Calculated properties

1. La2Pd4AgZn3 (space group P-4m2, tetragonal): DFT (r2SCAN) shear modulus 20.3 GPa, Young's modulus 56.9 GPa, Poisson ratio 0.40, density 8.54 g/cm³, hydrostatic bulk modulus 97.9 GPa, universal anisotropy index 0.28
2. Sr3Pt2Ga4 (space group C2/m, monoclinic): DFT (r2SCAN) shear modulus 25.1 GPa, Young's modulus 65.5 GPa, Poisson ratio 0.31, density 7.13 g/cm³, hydrostatic bulk modulus 54.9 GPa, universal anisotropy index 0.39
3. BiPtO3 (space group P21/m): DFT (r2SCAN) shear modulus 59.5 GPa, Young's modulus 158 GPa, Poisson ratio 0.33, density 11.4 g/cm³, hydrostatic bulk modulus 148 GPa, universal anisotropy index 0.64
4. Ag2Cr2GeS6 (space group C2/m, monoclinic): DFT (r2SCAN) shear modulus 16.8 GPa, Young's modulus 44.4 GPa, Poisson ratio 0.32, density 4.26 g/cm³, hydrostatic bulk modulus 21.8 GPa, universal anisotropy index 71
5. Y3Ru3Ge2Si (space group P-62m, hexagonal): DFT (r2SCAN) shear modulus 75.7 GPa, Young's modulus 191 GPa, Poisson ratio 0.26, density 7.61 g/cm³, hydrostatic bulk modulus 135 GPa, universal anisotropy index 0.28
6. Sr2CrN3 (space group Cmcm, orthorhombic): DFT (r2SCAN) shear modulus 46.0 GPa, Young's modulus 119 GPa, Poisson ratio 0.30, density 4.58 g/cm³, hydrostatic bulk modulus 97.9 GPa, universal anisotropy index 0.64
7. WRh6Pt (space group C2/m, monoclinic): DFT (r2SCAN) shear modulus 147 GPa, Young's modulus 378 GPa, Poisson ratio 0.28, density 14.6 g/cm³, hydrostatic bulk modulus 287 GPa, universal anisotropy index 0.36
8. Ni2CrV3(PO4)6 (space group P1, triclinic): r²SCAN+U shear modulus 60.7 GPa, Young's modulus 161 GPa, Poisson ratio 0.32, density 3.50 g/cm³, hydrostatic bulk modulus 151 GPa, universal anisotropy index 0.30
9. BaCuSb (space group I41md, tetragonal): r²SCAN+rVV10 shear modulus 31.9 GPa, Young's modulus 79.1 GPa, Poisson ratio 0.24, density 6.27 g/cm³, hydrostatic bulk modulus 50.9 GPa, universal anisotropy index 0.05
10. Fe2Rh5Pt (space group I4/mmm, tetragonal): DFT (r2SCAN) shear modulus 126 GPa, Young's modulus 324 GPa, Poisson ratio 0.28, density 12.5 g/cm³, hydrostatic bulk modulus 248 GPa, universal anisotropy index 0.65
11. ZrAuAl2 (space group Cmcm, orthorhombic): DFT (r2SCAN) shear modulus 55.2 GPa, Young's modulus 145 GPa, Poisson ratio 0.31, density 8.00 g/cm³, hydrostatic bulk modulus 130 GPa, universal anisotropy index 1.0
12. SrEu2NpO6 (space group C2/m, monoclinic): DFT (r2SCAN) shear modulus 38.5 GPa, Young's modulus 102 GPa, Poisson ratio 0.32, density 7.47 g/cm³, hydrostatic bulk modulus 91.6 GPa, universal anisotropy index 1.3